At the r2SCAN+rVV10 shifted to the HSE06 gap level, Tl3Na2Br5 (C2/m, no. 12) shows a RI (long-wavelength limit) of 2.05, an electronic part of the relative permittivity (εel) of 4.21, an index of refraction at 589 nm of 2.14, a birefringence Δn at long wavelengths of 0.061, an optical anisotropy Δn (589 nm) of 0.071 and an Abbe value of 15.

According to r2SCAN shifted to the HSE06 gap, KCuP3O9 (P1) has a RI (long-wavelength limit) of 1.50, an electronic part of the relative permittivity (εel) of 2.25, an index of refraction at 589 nm of 1.51, a birefringence Δn at long wavelengths of 0.041, an optical anisotropy Δn (589 nm) of 0.045 and an Abbe value of 74.

According to r2SCAN shifted to the HSE06 gap, Rh2VScSb2 (Pmn21, no. 31) has a RI (long-wavelength limit) of 4.19, an electronic part of the relative permittivity (εel) of 17.6, an index of refraction at 589 nm of 5.41, a birefringence Δn at long wavelengths of 0.032, an optical anisotropy Δn (589 nm) of 0.117 and a direct absorption onset at α = 1 μm⁻¹ of 1.51 eV.

At the r2SCAN shifted to the HSE06 gap level, Fr3B12H12Cl (R-3m, no. 166) shows a RI (long-wavelength limit) of 1.76, an electronic part of the relative permittivity (εel) of 3.10, an index of refraction at 589 nm of 1.78, a birefringence Δn at long wavelengths of 0.003, an optical anisotropy Δn (589 nm) of 0.003 and an Abbe value of 44.

At the r2SCAN+U shifted to the HSE06 gap level, FeCoF5 (Immm, no. 71) shows a RI (long-wavelength limit) of 1.57, an electronic part of the relative permittivity (εel) of 2.46, an index of refraction at 589 nm of 1.59, a birefringence Δn at long wavelengths of 0.055, an optical anisotropy Δn (589 nm) of 0.065 and an Abbe value of 31.

According to r2SCAN+U+rVV10 shifted to the HSE06 gap, Mn2SrTl3Cl9 (P-3m1, no. 164) has a RI (long-wavelength limit) of 1.87, an electronic part of the relative permittivity (εel) of 3.49, an index of refraction at 589 nm of 1.91, a birefringence Δn at long wavelengths of 0.001, an optical anisotropy Δn (589 nm) of 0.001 and an Abbe value of 30.

According to r2SCAN+rVV10 shifted to the HSE06 gap, C15H14N2OS2 (P-1, no. 2) has a RI (long-wavelength limit) of 1.87, an electronic part of the relative permittivity (εel) of 3.48, an index of refraction at 589 nm of 1.95, a birefringence Δn at long wavelengths of 0.384, an optical anisotropy Δn (589 nm) of 0.483 and an Abbe value of 11.

According to r2SCAN shifted to the HSE06 gap, Cu2BaO4 (I41/a, no. 88) has a RI (long-wavelength limit) of 2.56, an electronic part of the relative permittivity (εel) of 6.55, an index of refraction at 589 nm of 3.08, a birefringence Δn at long wavelengths of 0.554, an optical anisotropy Δn (589 nm) of 0.851 and a direct absorption onset at α = 1 μm⁻¹ of 2.25 eV.

At the r2SCAN+U shifted to the HSE06 gap level, FeSb3P4O16 (Pm, no. 6) shows a RI (long-wavelength limit) of 1.92, an electronic part of the relative permittivity (εel) of 3.68, an index of refraction at 589 nm of 2.00, a birefringence Δn at long wavelengths of 0.129, an optical anisotropy Δn (589 nm) of 0.122 and a direct absorption onset at α = 1 μm⁻¹ of 2.21 eV.

At the r2SCAN+U+rVV10 shifted to the HSE06 gap level, VRb2I5 (Cm, no. 8) shows a RI (long-wavelength limit) of 1.95, an electronic part of the relative permittivity (εel) of 3.80, an index of refraction at 589 nm of 2.13, a birefringence Δn at long wavelengths of 0.088, an optical anisotropy Δn (589 nm) of 0.123 and a direct absorption onset at α = 1 μm⁻¹ of 2.33 eV.

According to r2SCAN shifted to the HSE06 gap+SOC, ScBeNaTe3 (Cmcm, no. 63) has a RI (long-wavelength limit) of 2.81, an electronic part of the relative permittivity (εel) of 7.89, an index of refraction at 589 nm of 3.27, a birefringence Δn at long wavelengths of 0.312, an optical anisotropy Δn (589 nm) of 0.627 and a direct absorption onset at α = 1 μm⁻¹ of 1.45 eV.

At the r2SCAN+U shifted to the HSE06 gap level, TiMn3La4O12 (P-1, no. 2) shows a RI (long-wavelength limit) of 2.45, an electronic part of the relative permittivity (εel) of 5.98, an index of refraction at 589 nm of 2.85, a birefringence Δn at long wavelengths of 0.206, an optical anisotropy Δn (589 nm) of 1.045 and a direct absorption onset at α = 1 μm⁻¹ of 1.71 eV.

According to r2SCAN shifted to the HSE06 gap, MoK2O3S (C2/m, no. 12) has a RI (long-wavelength limit) of 1.91, an electronic part of the relative permittivity (εel) of 3.64, an index of refraction at 589 nm of 1.97, a birefringence Δn at long wavelengths of 0.178, an optical anisotropy Δn (589 nm) of 0.233 and an Abbe value of 19.

According to r2SCAN+rVV10 shifted to the HSE06 gap, Y2CeNa3Se6 (C2/m, no. 12) has a RI (long-wavelength limit) of 2.15, an electronic part of the relative permittivity (εel) of 4.60, an index of refraction at 589 nm of 2.21, a birefringence Δn at long wavelengths of 0.096, an optical anisotropy Δn (589 nm) of 0.112 and an Abbe value of 23.

At the r2SCAN+rVV10 shifted to the HSE06 gap level, InBi3Se6 (P21/m, no. 11) shows a RI (long-wavelength limit) of 3.53, an electronic part of the relative permittivity (εel) of 12.4, an index of refraction at 589 nm of 4.48, a birefringence Δn at long wavelengths of 0.204, an optical anisotropy Δn (589 nm) of 0.412 and a direct absorption onset at α = 1 μm⁻¹ of 1.58 eV.

According to r2SCAN+rVV10 shifted to the HSE06 gap, CeBr2F (R3m, no. 160) has a RI (long-wavelength limit) of 1.76, an electronic part of the relative permittivity (εel) of 3.08, an index of refraction at 589 nm of 1.78, a birefringence Δn at long wavelengths of 0.013, an optical anisotropy Δn (589 nm) of 0.014 and an Abbe value of 54.